DFT results

1. zinc-blende GaAs in F-43m, Ag on Ga's site, charge -1, spin 1/2, about C1 symmetry, nucleus: Ga with 4 As at 2.43 to 2.47 Å, 2.43 Å from the atom with the most spin: DD-PBE0 on HSE06 geometries (remark: sensitive to the k-mesh; the isotropic part lacks core polarization) Fermi contact term for ⁶⁹Ga -22.1 MHz, ⁶⁹Ga anisotropic hyperfine parameter b (A∥ = a + 2b) 2.29 MHz
2. 2×1-reconstructed Si0.5Ge0.5(100) with one H on each dimer atom, modified by H-to-Cl replacement at 1.6 per nm², recoil ejection of SiCl from the surface, single trajectory, recoil energy 8.05 eV, whole SiCl group kicked along the outward surface normal, 3 Si–Ge bonds to the surface, group's Si atom 1.94 Å below the topmost atom, 1.22 nm² cell, 0 K: r2SCAN molecular dynamics magnetisation integrated within the SiCl group's atomic spheres at t = 128.97 fs 0.20 μ_B, magnetisation integrated within the SiCl group's atomic spheres at t = 166.37 fs 0.23 μ_B